Compound & Symmetry & Method & Formation energy [eV/atom] \\
\hline
KCsH$_{4}$SO$_{5}$ & No. 8 & MACE-MPA-0 (machine-learned potential) & -1.51 \\
MgMnTe2 & Cm & SevenNet-l3i5 (machine-learned potential) & -0.52 \\
CdHg4Te5 & Imm2 & DFT-r2SCAN & -0.26 \\
YSc$_{2}$N$_{3}$ & No. 71 & DFT-PBE & -1.78 \\